DFT results

diffusion Monte Carlo on cohesion (with LDA's fixed nodes, against r2SCAN) predicts that parawollastonite (calcium metasilicate) [P2_1/c] has a DMC correction to the cohesive energy of -0.06 eV per atom.
diffusion Monte Carlo on cohesion (with LDA's fixed nodes, against r2SCAN+rVV10) predicts that C4P2F12 [P-1] has a DMC correction to the cohesive energy of -0.07 eV per atom.
diffusion Monte Carlo on cohesion (with LDA's fixed nodes, against r2SCAN) predicts that Mg3NF3 [Pm-3m] has a DMC correction to the cohesive energy of -0.06 eV per atom.
diffusion Monte Carlo on cohesion (with LDA's fixed nodes, against r2SCAN) gives sinoite (disilicon dinitride oxide) a DMC correction to the cohesive energy of 0.06 eV per atom.
diffusion Monte Carlo on cohesion (with LDA's fixed nodes, against r2SCAN) predicts that BeSiAsP [Cc] has a DMC correction to the cohesive energy of -0.10 eV per atom.
diffusion Monte Carlo on cohesion (with LDA's fixed nodes, against r2SCAN) predicts that Li2SrSiS4 [I-42m] has a DMC correction to the cohesive energy of -0.02 eV per atom.
diffusion Monte Carlo on cohesion (with LDA's fixed nodes, against r2SCAN) gives NaMgSb [P4/nmm] a DMC correction to the cohesive energy of -0.06 eV per atom.
diffusion Monte Carlo on cohesion (with LDA's fixed nodes, against r2SCAN+rVV10) predicts that anti-K2NiF4-type Sr4P2O has a DMC correction to the cohesive energy of -0.31 eV per atom.
diffusion Monte Carlo on cohesion (with LDA's fixed nodes, against r2SCAN) predicts that rock-salt CaO [Fm-3m] has a DMC correction to the cohesive energy of -0.19 eV per atom.
diffusion Monte Carlo on cohesion (with LDA's fixed nodes, against r2SCAN) gives beta-calcium nitride a DMC correction to the cohesive energy of -0.22 eV per atom.
diffusion Monte Carlo on cohesion (with LDA's fixed nodes, against r2SCAN+rVV10) gives Ca2P2S6 [P2_1/c] a DMC correction to the cohesive energy of -0.20 eV per atom.
diffusion Monte Carlo on cohesion (with LDA's fixed nodes, against r2SCAN) predicts that MgZr2O5 [Cmcm] has a DMC correction to the cohesive energy of 0.05 eV per atom.